Computed values

We ran DFT (LDA) on N₅Sc₄Zr (No. 71) and found that its density is 5.16 g/cc, its energy above the convex hull of competing phases is 4 meV per atom and its total DOS at the Fermi energy is 0.14 per eV per atom.
We ran DFT-r2SCAN on AlY₂ (No. 62) and found that its density is 4.24 g/cc, its energy above the convex hull of competing phases is -3 meV per atom, its cohesive energy is 4.28 eV atom⁻¹ and its total DOS at the Fermi energy is 0.78 per eV per atom. In the lab, it shows a density of 4.344 g/cm³ (X-ray density).
We ran r²SCAN+rVV10 on ordered Mg₀.₇₅Cd₀.₂₅Se (No. 121) and found that its density is 3.92 g/cc, its energy above the convex hull of competing phases is 15 meV per atom and its cohesive energy is 3.46 eV atom⁻¹.
We ran r²SCAN+rVV10 on MgAl(HAsO4)(AsO4)·2H2O (P21) and found that its density is 3.10 g/cc, its energy above the convex hull of competing phases is 22 meV per atom and its cohesive energy is 4.46 eV atom⁻¹.